Computed values

crystal & system & functional & remark & Ga 2p3/2 binding energy shift relative to the substrate peak [eV] \\
\hline
bare β-Ga2O3(010) & surface Ga atom (bonded to H and 3 O; 0.1 Å above the adsorbate-free surface's top heavy atom) beside reacted SiH4 (split into SiH3 (on O) and H (on Ga)), coverage 0.73 per nm² & HSE06 ΔSCF on r2SCAN+rVV10 geometries & its lab check passed, but had no case like this; the surface is metastable, as it has a lower form; other products may be lower & -0.02 \\